1. C₁₂H₁₅NO₅S [P2₁]: r2SCAN+rVV10 shifted to the HSE06 gap refractive index extrapolated to infinite wavelength 1.67, optical permittivity ε_opt 2.80, real part of the complex refractive index at 589 nm 1.70, static electronic birefringence 0.168, optical anisotropy Δn (589 nm) 0.185, Abbe number 37
2. sodium manganese gallium fluoride Na₂MnGaF₈ [Cmmm]: r2SCAN+U shifted to the HSE06 gap refractive index extrapolated to infinite wavelength 1.44, optical permittivity ε_opt 2.07, real part of the complex refractive index at 589 nm 1.45, static electronic birefringence 0.086, optical anisotropy Δn (589 nm) 0.091, Abbe number 63
3. Tl3La2PmS6 [C2/m]: r2SCAN+rVV10 shifted to the HSE06 gap refractive index extrapolated to infinite wavelength 2.53, optical permittivity ε_opt 6.41, real part of the complex refractive index at 589 nm 2.70, static electronic birefringence 0.013, optical anisotropy Δn (589 nm) 0.017, optical absorption edge at 1 μm⁻¹ (direct transitions only) 3.28 eV
4. strontium niobium nitride Sr₂NbN₃ [C2/c]: r2SCAN shifted to the HSE06 gap refractive index extrapolated to infinite wavelength 2.36, optical permittivity ε_opt 5.59, real part of the complex refractive index at 589 nm 2.50, static electronic birefringence 0.076, optical anisotropy Δn (589 nm) 0.063, Abbe number 13